Computed values

Calculations on an O atom (bonded to 2 Ga and 1 Zn; to 2 Ga and 2 Zn without the defect; 2.81 Å from the defect) at an O vacancy holding two H (charge 0; as two H on metals; the missing O was bonded to 1 Ga and 3 Zn; nearest metals Zn at 1.6 Å, Ga at 1.9 Å, Zn at 1.9 Å, Zn at 3.0 Å and Zn at 3.2 Å) in amorphous GaZnO_x (Ga/Zn = 1/2) with HSE06 on r²SCAN geometries (remark: such values missed their lab check; a learned potential made the glass) yield a C_Q(¹⁷O) of 4.93 MHz.

With transition-state theory on ωB97M-V//r²SCAN+rVV10, we obtain for the reaction O-H* + SiMe3(NMe2) → O-SiMe3* + HNMe2 (SiMe3(NMe2) = (dimethylamino)trimethylsilane) on aminated monoclinic HfO2(001), with 3.8 bridging NH2 and 3.8 bridging OH per nm² (1.06 nm² cell, gas at 10 Pa) (remark: r2SCAN+rVV10 missed its lab check on sticking probabilities; a lower path may exist; the slab has a lower form; with estimated vibrations) a log10 of the first-order rate constant for reaction of the adsorbed species, in s⁻¹, at 250 °C of -11.2.